DFT results

Crystal  Space group  Method  Remark  Magnetization M [μB per atom]
Al₂SiO₂N₂  P2₁/m  PBE  -  0.00
Hg₃TeI  C2/m  vdW-DF-cx  -  0.00
NaCaSbO₄  P2₁  r²SCAN  -  0.00
Tm5Al2Si  Fmmm  r²SCAN  4f moments left out  0.00
BaCu2SnSe4  Ama2  r²SCAN  -  0.00
K₂RuSbO₆  R3̄  r²SCAN  -  0.30
HgCdSe₂  P4̄m2  r²SCAN  -  0.00
Ti6FeSb  P42/mnm  r²SCAN  -  0.00
K₂HgSnTe₄  I4̄2m  HSE06  -  0.00
Eu₃Ir₄Ge₄  I4̄3m  r²SCAN  -  0.00
Gd2FeOs3  R-3m  r²SCAN  -  1.93
Nb3Mo2N6  P-6m2  PBE  -  0.00
LiBaNbSe4  I222  r2SCANh  -  0.00
YTa₃C₄  P4/mmm  r²SCAN  -  0.00
CdAuF₇  P1̄  r²SCAN  -  0.00
Tl₂AgScF₆  P4̄m2  r²SCAN  -  0.00